DFT results

crystal & space group & case & theory & remark & result \\
\hline
Fe2Pd8Ag & C2/m & (100)-oriented surface, 19.8 Å film & HSE12 & doubtful: the cells may be in different spin or electronic states, so their differences needn't come from the stated change & work function 4.37 eV \\
gittinsite (CaZrSi2O7) & - & B_Si center, 1 in 6 & PBEsol & - & energy of substitution 4.07 eV \\
KNa2YCl6 & R3 & Se substituting for Cl (site 1 of 2), 1 in 18 & HSE06 & - & energy of substitution 2.97 eV \\
P & - & sheet & HISS & - & calculated width of the largest electronic gap close to E_F 1.905 eV; calculated gap between the highest occupied and lowest unoccupied levels 1.905 eV \\
TiSnSb & Fddd & (100)-oriented surface, 8.2 Å film & r2SCAN & - & work function 4.27 eV \\
CsBeBr3 & C2/m & Te_Br center (5-fold site), 1 in 24 & WC & doubtful: it includes the strain energy of another functional's geometry & energy of substitution 3.03 eV \\
YZnAsO & R-3m & (11-20)-oriented surface, 7.8 Å film & HSE06 & - & surface energy per unit area 0.79 J/m^2 \\
RhPdBi4 & P4/mmm & (101) surface, 3.9 Å film & PBEsol & doubtful: the k-mesh, or the interpolation on it, may be too coarse & density of electronic states g(E) within roughly 0.2 eV on either side of the Fermi level 0.533 states/eV per atom \\
TiMoSe4 & Cm & - & TM & - & density of electronic states g(E) within roughly 0.4 eV on either side of the Fermi level 0.608 states/eV per atom \\
K2SrSnBr6 & R3 & V_Br^{0} center (site 2 of 2), 30-atom cell, from the pure elements & r2SCAN & - & E_f 3.54 eV \\
ZnVAlO4 & Imma & neutral O vacancy (next to 2 Al, 1 V and 1 Zn), 28-atom cell & PBEsol & - & density of electronic states g(E) within roughly 0.4 eV on either side of the Fermi level 0.296 states/eV per atom; spin polarization near the Fermi level 98.22 %; total spin magnetic moment of the cell 8 μB; max. atomic spin moment m_s 1.633 μB \\
BaIr2In9 & P6/mmm & - & PBEsol & - & density of electronic states g(E) within roughly 0.4 eV on either side of the Fermi level 0.263 states/eV per atom \\